Computed values

compound, system, theory, remark, axial ⁶¹Ni hyperfine coupling b (A∥ = a + 2b) [MHz]
sinoite (disilicon dinitride oxide), "Ni_Si, charge +1, spin 5/2, about C1 symmetry, nucleus: Ni with 1 O at 1.75 Å and 3 N at 1.85 to 1.89 Å, part of the defect and with the most spin", PBEsol on HSE06 geometries, "transition-metal guests' couplings missed their lab check; the orbital term is left out, and may be large", -3.86